r2SCAN+rVV10 predicts that MgZnTe₂ in P3m1 has an rms vibrational amplitude of magnesium in the c direction at 298 K of 0.131 angstrom, a root-mean-square displacement of magnesium perpendicular to the c axis at 298 K of 0.140 angstrom, an rms vibrational amplitude of zinc in the c direction at 298 K of 0.134 angstrom, a root-mean-square displacement of zinc perpendicular to the c axis at 298 K of 0.132 angstrom, an rms vibrational amplitude of tellurium in the c direction at 298 K of 0.115 angstrom and a root-mean-square displacement of tellurium perpendicular to the c axis at 298 K of 0.121 angstrom.

r²SCAN predicts that Al₂SiO₅ in Pnnm has a u_rms(O) along a at 298 K of 0.069 angstrom, an O rms displacement from equilibrium along b, ⟨u_b²⟩^(1/2), at 298 K of 0.066 angstrom and an rms vibrational amplitude of oxygen in the c direction at 298 K of 0.074 angstrom.

r2SCAN+rVV10 predicts that Cd3PCl3 in P-3m1 has an rms vibrational amplitude of cadmium in the c direction at 298 K of 0.147 angstrom, a root-mean-square displacement of cadmium perpendicular to the c axis at 298 K of 0.162 angstrom, an rms vibrational amplitude of phosphorus in the c direction at 298 K of 0.111 angstrom, a root-mean-square displacement of phosphorus perpendicular to the c axis at 298 K of 0.119 angstrom, an rms vibrational amplitude of chlorine in the c direction at 298 K of 0.135 angstrom and a root-mean-square displacement of chlorine perpendicular to the c axis at 298 K of 0.145 angstrom.

r²SCAN gives olivine-type LiScGeO₄ a u_rms(Ge) along a at 298 K of 0.066 angstrom, a Ge rms displacement from equilibrium along b, ⟨u_b²⟩^(1/2), at 298 K of 0.072 angstrom, an rms vibrational amplitude of germanium in the c direction at 298 K of 0.062 angstrom, a u_rms(O) along a at 298 K of 0.089 angstrom, an O rms displacement from equilibrium along b, ⟨u_b²⟩^(1/2), at 298 K of 0.091 angstrom and an rms vibrational amplitude of oxygen in the c direction at 298 K of 0.081 angstrom.

r²SCAN predicts that CuAlTeS in Cc has a u_rms(Te) along a at 298 K of 0.090 angstrom, a Te rms displacement from equilibrium along b, ⟨u_b²⟩^(1/2), at 298 K of 0.092 angstrom, an rms vibrational amplitude of tellurium in the c direction at 298 K of 0.095 angstrom, a u_rms(S) along a at 298 K of 0.092 angstrom, a S rms displacement from equilibrium along b, ⟨u_b²⟩^(1/2), at 298 K of 0.094 angstrom and an rms vibrational amplitude of sulfur in the c direction at 298 K of 0.089 angstrom.

r2SCAN+U predicts that NaHoNiWO6 in P21 has a u_rms(Ni) along a at 298 K of 0.066 angstrom, a Ni rms displacement from equilibrium along b, ⟨u_b²⟩^(1/2), at 298 K of 0.065 angstrom, an rms vibrational amplitude of nickel in the c direction at 298 K of 0.064 angstrom, a u_rms(W) along a at 298 K of 0.057 angstrom, a W rms displacement from equilibrium along b, ⟨u_b²⟩^(1/2), at 298 K of 0.056 angstrom and an rms vibrational amplitude of tungsten in the c direction at 298 K of 0.056 angstrom.

r²SCAN predicts that GdMoO₄F in P2₁/c has a u_rms(Gd) along a at 298 K of 0.078 angstrom, a Gd rms displacement from equilibrium along b, ⟨u_b²⟩^(1/2), at 298 K of 0.082 angstrom, an rms vibrational amplitude of gadolinium in the c direction at 298 K of 0.071 angstrom, a u_rms(Mo) along a at 298 K of 0.082 angstrom, a Mo rms displacement from equilibrium along b, ⟨u_b²⟩^(1/2), at 298 K of 0.074 angstrom and an rms vibrational amplitude of molybdenum in the c direction at 298 K of 0.079 angstrom.

r2SCAN+rVV10 predicts that C₂H₁₀CdCl₄N₂ in P2₁/c has a u_rms(N) along a at 298 K of 0.150 angstrom, a N rms displacement from equilibrium along b, ⟨u_b²⟩^(1/2), at 298 K of 0.179 angstrom, an rms vibrational amplitude of nitrogen in the c direction at 298 K of 0.186 angstrom, a u_rms(H) along a at 298 K of 0.208 angstrom, a H rms displacement from equilibrium along b, ⟨u_b²⟩^(1/2), at 298 K of 0.254 angstrom and an rms vibrational amplitude of hydrogen in the c direction at 298 K of 0.261 angstrom.

r2SCAN+rVV10 gives Ba₂MgBiAs in Cmc2₁ a u_rms(Ba) along a at 298 K of 0.105 angstrom, a Ba rms displacement from equilibrium along b, ⟨u_b²⟩^(1/2), at 298 K of 0.120 angstrom, an rms vibrational amplitude of barium in the c direction at 298 K of 0.115 angstrom, a u_rms(Mg) along a at 298 K of 0.108 angstrom, a Mg rms displacement from equilibrium along b, ⟨u_b²⟩^(1/2), at 298 K of 0.118 angstrom and an rms vibrational amplitude of magnesium in the c direction at 298 K of 0.122 angstrom.

r²SCAN predicts that Ba4AlSbO8 in Cmmm has a u_rms(Ba) along a at 298 K of 0.080 angstrom, a Ba rms displacement from equilibrium along b, ⟨u_b²⟩^(1/2), at 298 K of 0.073 angstrom, an rms vibrational amplitude of barium in the c direction at 298 K of 0.080 angstrom, a u_rms(Al) along a at 298 K of 0.084 angstrom, an Al rms displacement from equilibrium along b, ⟨u_b²⟩^(1/2), at 298 K of 0.067 angstrom and an rms vibrational amplitude of aluminum in the c direction at 298 K of 0.082 angstrom.

r2SCAN+rVV10 gives Rb₃TaS₄ in Pnma a u_rms(S) along a at 298 K of 0.147 angstrom, a S rms displacement from equilibrium along b, ⟨u_b²⟩^(1/2), at 298 K of 0.174 angstrom and an rms vibrational amplitude of sulfur in the c direction at 298 K of 0.158 angstrom.

r²SCAN gives Ca₂Ga₂O₅ in Ima2 a u_rms(Ca) along a at 298 K of 0.073 angstrom, a Ca rms displacement from equilibrium along b, ⟨u_b²⟩^(1/2), at 298 K of 0.079 angstrom, an rms vibrational amplitude of calcium in the c direction at 298 K of 0.094 angstrom, a u_rms(Ga) along a at 298 K of 0.078 angstrom, a Ga rms displacement from equilibrium along b, ⟨u_b²⟩^(1/2), at 298 K of 0.063 angstrom and an rms vibrational amplitude of gallium in the c direction at 298 K of 0.065 angstrom.

r²SCAN gives CuZn(SO₄)₂ in P2₁/c a u_rms(S) along a at 298 K of 0.075 angstrom, a S rms displacement from equilibrium along b, ⟨u_b²⟩^(1/2), at 298 K of 0.070 angstrom, an rms vibrational amplitude of sulfur in the c direction at 298 K of 0.074 angstrom, a u_rms(O) along a at 298 K of 0.104 angstrom, an O rms displacement from equilibrium along b, ⟨u_b²⟩^(1/2), at 298 K of 0.101 angstrom and an rms vibrational amplitude of oxygen in the c direction at 298 K of 0.096 angstrom.

r2SCAN+rVV10 predicts that BaIn₂As₂ in P2/m has a u_rms(Ba) along a at 298 K of 0.115 angstrom, a Ba rms displacement from equilibrium along b, ⟨u_b²⟩^(1/2), at 298 K of 0.099 angstrom, an rms vibrational amplitude of barium in the c direction at 298 K of 0.120 angstrom, a u_rms(In) along a at 298 K of 0.104 angstrom, an In rms displacement from equilibrium along b, ⟨u_b²⟩^(1/2), at 298 K of 0.106 angstrom and an rms vibrational amplitude of indium in the c direction at 298 K of 0.103 angstrom.

r²SCAN gives Li₂SnTeO₆ in Pnn2 a u_rms(Li) along a at 298 K of 0.114 angstrom, a Li rms displacement from equilibrium along b, ⟨u_b²⟩^(1/2), at 298 K of 0.146 angstrom, an rms vibrational amplitude of lithium in the c direction at 298 K of 0.136 angstrom, a u_rms(Sn) along a at 298 K of 0.071 angstrom, a Sn rms displacement from equilibrium along b, ⟨u_b²⟩^(1/2), at 298 K of 0.056 angstrom and an rms vibrational amplitude of tin in the c direction at 298 K of 0.061 angstrom.

r²SCAN gives RhAs₂ in P2₁/c a u_rms(Rh) along a at 298 K of 0.056 angstrom, a Rh rms displacement from equilibrium along b, ⟨u_b²⟩^(1/2), at 298 K of 0.054 angstrom, an rms vibrational amplitude of rhodium in the c direction at 298 K of 0.055 angstrom, a u_rms(As) along a at 298 K of 0.063 angstrom, an As rms displacement from equilibrium along b, ⟨u_b²⟩^(1/2), at 298 K of 0.060 angstrom and an rms vibrational amplitude of arsenic in the c direction at 298 K of 0.062 angstrom.